Formula, Case, Theory, Remark, Result
Ru(acac)2(CO)2* → Ru(CH3C(O)CHC(CH2)O)(acac)(CO)2* + H* step on Ru(0001) with 5.7 NH per 100 Å² preadsorbed, "1.59 nm² cell, acac: acetylacetonate", harmonic transition-state theory on optB88-vdW//rev-vdW-DF2, "the same calculation in rev-vdW-DF2 missed its lab check on clean surfaces' barriers; may be too fast, as any rise to the separated fragments isn't counted", log10 of the forward rate coefficient in s⁻¹ at 200 °C 11.2; log10 of the forward rate coefficient in s⁻¹ at 300 °C 11.5; log10 of the forward rate coefficient in s⁻¹ at 400 °C 11.7
reaction Rh(hfac)(CO)2* → Rh(CF3C(O)CC(CF3)O)(CO)2* + H* on Rh(111) precovered with 0.6 hfac per nm², "1.57 nm² cell, hfac: hexafluoroacetylacetonate", harmonic transition-state theory on rev-vdW-DF2, "this method missed its lab check on clean surfaces' barriers; may be too fast, as any rise to the separated fragments isn't counted", "log10 of the forward rate coefficient in s⁻¹ at 200 °C 1.2; log10 of the forward rate coefficient in s⁻¹ at 300 °C 3.4; log10 of the forward rate coefficient in s⁻¹ at 400 °C 4.9; log10 of the reactive uptake coefficient at 300 °C, excluding site blocking by the layer 0.0"
CHCHCHCHCH* + O* → CHCHCCHCH* + OH* on Ir(100), -, harmonic transition-state theory on RPBE//rev-vdW-DF2, "a lower path, on which other bonds change too, may exist", "log10 of the forward rate coefficient in s⁻¹ per surface site at 200 °C, for unit coverages of the reactants -2.5; log10 of the forward rate coefficient in s⁻¹ per surface site at 300 °C, for unit coverages of the reactants 0.2; log10 of the forward rate coefficient in s⁻¹ per surface site at 400 °C, for unit coverages of the reactants 2.1; log10 of the backward rate constant in site⁻¹ s⁻¹ at 300 °C and unit coverages -7.2"
the reaction NH3* → NH2* + H* on Mo(321) precovered with 2.4 (Cp) per nm², 1.67 nm² cell, harmonic transition-state theory on optB88-vdW//rev-vdW-DF2, the same calculation in rev-vdW-DF2 missed its lab check on clean surfaces' barriers; the layer has a lower arrangement that the search missed, log10 of the forward rate coefficient in s⁻¹ at 200 °C 6.5; log10 of the forward rate coefficient in s⁻¹ at 300 °C 7.6; log10 of the forward rate coefficient in s⁻¹ at 400 °C 8.3